The (100) facet of θ-aluminium oxide (thickness t = 11.5 Å) was studied in DFT (PBEsol), where its electron affinity (EA) equals 2.6 eV. In experiments on Al2O3 (amorphous), the electron affinity is 3 eV.

Within BEEF-vdW, the (100) facet of Cs3Ag2Cl3Br2 (space group I4/mmm) (thickness t = 7.7 Å) is found to have an electron affinity (EA) of 3.0 eV.